Simulation summary

Pt3Al (space group R-3m)
functional: GGA-PBEsol
density of states within about 0.4 eV of the Fermi level: 0.576 states/eV per atom

HfRu2In (space group Immm)
functional: BEEF-vdW
density of states within about 0.4 eV of the Fermi level: 0.975 states/eV per atom